Computed values

* zinc-blende silicon carbide, vanadium substitutional on silicon, q = +1, without phonon-carrier scattering: r²SCAN + T-matrix and Boltzmann transport (remark: this method missed its lab check on dopants that give free carriers; the defect's scattering is probably a little low; may not be converged in the phonon mesh) lattice heat conductivity for 1 × 10¹⁷ defects per cubic centimetre at 300 K 504 W/(m·K), lattice thermal conductivity at 300 K for a defect concentration of 1 × 10¹⁸ cm⁻³ 497 W/(m·K), lattice thermal conductivity (LTC) with 1 × 10^19 defects/cm^3 at T = 300 K 444 W/(m·K), lattice heat conductivity for 1 × 10²⁰ defects per cubic centimetre at 300 K 289 W/(m·K), phonon heat conductivity for 1 × 10²¹ defects per cubic centimeter at 300 K 135 W/(m·K)